DFT results

We ran r2SCAN+SOC on a Ca$_{2}$LaZn$_{3}$(101) slab (P4/mmm) (10.3 Å thick) (remark: doubtful: it includes the strain energy of another functional's geometry) and found that its surface energy σ is 0.98 J/m2.
We ran LDA on a BaIrIn$_{2}$(110) slab (Cmcm) (8.2 Å thick) (remark: doubtful: it includes the strain energy of another functional's geometry) and found that its surface energy σ is 1.15 J/m2.
We ran PET-OMat-S (machine-learned potential) on a Pt$_{5}$Al(10$\bar{1}$0) slab (P$\bar{6}$2m) (12.4 Å thick) and found that its surface energy σ is 1.66 J/m2.
When an AlGeP(11$\bar{2}$0) slab (P3m1) (7.8 Å thick) is calculated with TM (remark: doubtful: it includes the strain energy of another functional's geometry), the surface energy σ is 1.05 J/m2.
We ran PBEsol on a L12 Ni$_{3}$Ge(111) slab (6.1 Å thick) and found that its surface energy σ is 1.89 J/m2.
We ran HISS+SOC on an Y$_{2}$ScZr$_{3}$N$_{6}$(010) slab (C2/m) (14.7 Å thick) (remark: doubtful: it includes the strain energy of another functional's geometry) and found that its surface energy σ is 2.61 J/m2.
When a CaLaPt$_{4}$In$_{2}$(11$\bar{2}$0) slab (P$\bar{6}$m2) (4.6 Å thick) is calculated with PBEsol, the surface energy σ is 1.09 J/m2.
When the (110) surface of Ba3Rh (Cmcm) (12.2 Å film) is calculated with HSE06 (remark: doubtful: it includes the strain energy of another functional's geometry), the surface energy σ is 0.44 J/m2.
We ran vdW-DF2 on a BaIrGe(001) slab (P2$_{1}$3) (10.1 Å thick) (remark: doubtful: it includes the strain energy of another functional's geometry) and found that its surface energy σ is 0.74 J/m2.
We ran r²SCAN on an IrCo$_{2}$Ni(11$\bar{2}$0) slab (P$\bar{6}$m2) (5.2 Å thick) and found that its surface energy σ is 2.54 J/m2.
When the (110) surface of MgSc2Ir (Fm-3m) (11.7 Å film) is calculated with PBEsol, the surface energy σ is 1.33 J/m2.
We ran r2SCAN+rVV10 on a RbLiCl$_{2}$(100) slab (P4/nmm) (4.7 Å thick) and found that its surface energy σ is 0.27 J/m2.
We ran optB88-vdW on a Sr$_{2}$SbSnP(010) slab (P2$_{1}$/m) (17.6 Å thick) (remark: doubtful: it includes the strain energy of another functional's geometry) and found that its surface energy σ is 0.68 J/m2.
When the (001) surface of ScAu4 (I4/m) (6.0 Å film) is calculated with PET-OMat-S (machine-learned potential), the surface energy σ is 1.20 J/m2.
We ran HSE06 on a Hf$_{4}$C$_{2}$AsSe(11$\bar{2}$0) slab (P$\bar{6}$m2) (6.8 Å thick) (remark: doubtful: it includes the strain energy of another functional's geometry) and found that its surface energy σ is 2.27 J/m2.
When a Mg$_{2}$Si(10$\bar{1}$0) slab (P$\bar{6}$2m) (6.1 Å thick) is calculated with PET-MAD-S 1.6 (machine-learned potential), the surface energy σ is 0.97 J/m2.
We ran HISS on a Nb$_{5}$IrRh$_{4}$(101) slab (P4/mmm) (8.4 Å thick) (remark: doubtful: it includes the strain energy of another functional's geometry) and found that its surface energy σ is 2.78 J/m2.
We ran r²SCAN on a Sr$_{4}$Ca$_{3}$(101) slab (I4/mmm) (9.1 Å thick) and found that its surface energy σ is 0.44 J/m2.
When the (10-10) surface of URuGa (P-62m) (5.8 Å film) is calculated with PBEsol, the surface energy σ is 1.92 J/m2.
When a Pb$_{3}$SnS$_{3}$Se(11$\bar{2}$0) slab (R3m) (10.4 Å thick) is calculated with LDA (remark: doubtful: it includes the strain energy of another functional's geometry), the surface energy σ is 0.48 J/m2.
When a SrYAgSTe$_{2}$(010) slab (Cmcm) (14.3 Å thick) is calculated with PBEsol, the surface energy σ is 0.60 J/m2.
When the (100) surface of CoNiInSb (P21) (19.4 Å film) is calculated with MACE-MPA-0 (machine-learned potential), the surface energy σ is 0.50 J/m2.
When a Cs$_{2}$PdTe$_{2}$(010) slab (Immm) (8.2 Å thick) is calculated with PBEsol, the surface energy σ is 0.30 J/m2.
When a BaMgBiH(11$\bar{2}$0) slab (P3m1) (7.2 Å thick) is calculated with PBEsol, the surface energy σ is 0.65 J/m2.